Simulation summary

According to DD-RSH-CAM, boron incorporated on the silicon sublattice in zinc-blende CSi (remark: this method missed its lab check) has a transition level above valence band (0/-1) of 0.55 eV and a transition level below conduction band (0/-1) of 1.90 eV. As measured, CSi (3C, F-43m) has a defect level above the valence band of 0.73 eV (for B, acceptor) and a defect level above the valence band of 0.735 eV (for B, acceptor, cubic site, photoluminescence).

At the PBEsol ΔSCF on r2SCAN+rVV10 geometries level, a surface Rh atom (bonded to 9 Rh, and to N of the adsorbate; 0.1 Å above the adsorbate-free surface's top heavy atom; one of 2 alike) beside the adsorbed product of the step NMe2* → MeN=CH2* + H* (earlier: NMe2 is adsorbed alone) on bare Rh(111) (coverage 1.01 per nm²) (remark: its lab check passed, but had no case like this; the product may have lower forms) shows a core-level Rh 3d5/2 binding energy (from the Fermi level, calibrated to one measured line) of 307.17 eV and a core-level Rh 3d5/2 binding-energy shift (relative to the substrate's own line) of -0.05 eV.

At the r2SCAN on r2SCAN+rVV10 geometries level, an N atom (in H3N2; bonded to H and N, and to Al of the surface) of the adsorbed product of the step N2H4 → NHNH2* + H* (N2H4 dissociates at a bond to H) on bare AlN(10-10) (coverage 1.08 per nm²) (remark: the product may have lower forms) shows a Bader charge of N (ground state) of -1.08 e, a Bader charge of N (with the core hole, counting its charge) of -0.94 e and an adsorbate's gain of Bader electrons with the core hole (which overstates the charge transfer) of 0.20.

According to GGA-PBEsol, perovskite SrZrO3 with 1 Zn for Zr and 1 O vacancy in 8 formula units (lowest arrangement found, stress-free, space group P1, pseudocubic axes a ≤ b ≤ c, single domain at 0 K and fixed strain) (remark: the same calculation in r2SCAN+rVV10 missed its lab check; the cell is polar, so this may be a frozen ferroelectric's response) has a lowest principal static permittivity of 27.5, a middle principal static permittivity of 31.6 and a highest principal static permittivity of 35.8.